Calculated properties

sodium trichloride in No. 19 / r²SCAN with spin-orbit coupling / signed inversion gap at the r2SCAN level (positive if normal, negative if inverted): 3.08 eV
Ge2As2Te5 in P-3m1 / r²SCAN with spin-orbit coupling / signed inversion gap at the r2SCAN level (positive if normal, negative if inverted): 0.21 eV
SnIrTa in No. 216 / r²SCAN with spin-orbit coupling / signed inversion gap at the r2SCAN level (positive if normal, negative if inverted): 1.88 eV
CuLi5SbAs in No. 51 / r²SCAN with spin-orbit coupling / signed inversion gap at the r2SCAN level (positive if normal, negative if inverted): 1.30 eV
PdRbCl3 in No. 221, spins: c / r²SCAN with spin-orbit coupling / signed inversion gap at the r2SCAN level (positive if normal, negative if inverted): 1.11 eV
BiCaLi in No. 129 / r²SCAN with spin-orbit coupling / signed inversion gap at the r2SCAN level (positive if normal, negative if inverted): 0.75 eV
HgCs2GePo4 in No. 121 / r²SCAN with spin-orbit coupling / signed inversion gap at the r2SCAN level (positive if normal, negative if inverted): 0.76 eV
CrSrSb in No. 129, spins: c / r²SCAN with spin-orbit coupling / signed inversion gap at the r2SCAN level (positive if normal, negative if inverted): 0.22 eV
CsAuHg in P4/nmm / r²SCAN with spin-orbit coupling / signed inversion gap at the r2SCAN level (positive if normal, negative if inverted): 1.25 eV
MnNaAs in No. 129, spins: c / r²SCAN with spin-orbit coupling / signed inversion gap at the r2SCAN level (positive if normal, negative if inverted): 1.31 eV